Simulation summary

mTASK run on VS2 [P-3m1], on the lattice of SeS2 finished: electronic DOS in a window of about ±0.2 eV centered on the Fermi energy = 0.665 states/eV per atom, average electron speed at the Fermi level = 1.829 10⁵ m/s, spin polarization near the Fermi level = 97.99 %, maximum local spin moment = 1.836 Bohr magnetons
HSE06 run on CoNi3 [P-6m2], +1% biaxial strain in the (0001) plane finished: calculated Eg = 0.0 eV
BEEF-vdW run on hexagonal LuAgO₂ [P6₃/mmc] finished: bulk modulus B0 = 104 GPa
EV93 run on trigonal SnMg₅Se₄Te₂ [P3m1] finished: electron effective mass m* = 0.98 m_0
TPSS run on D022 VAl₃, under biaxial strain of +2% in the (110) plane finished: electronic DOS in a window of about ±0.2 eV centered on the Fermi energy = 0.246 states/eV per atom, average electron speed at the Fermi level = 1.976 10⁵ m/s, E_strained − E_unstrained = 11.29 meV/atom, average in-plane stress (tensile positive) = 6.138 GPa
rev-vdW-DF2 run on N2SeS2O2 [C2/c] finished: formation enthalpy = -0.2 eV per atom
r²SCAN run on Sn5S2SeTe2 [R-3m], +1.6% biaxial strain in the (0001) plane, other dimensions held finished: calculated Eg = 0.0 eV
PBEsol run on La3CuTiS7 [P63] finished: Hill shear modulus = 30.81 GPa, Young's modulus (Voigt–Reuss–Hill average) = 80.01 GPa, C11 = 112.2 GPa, C12 = 40.55 GPa, C13 = 49.86 GPa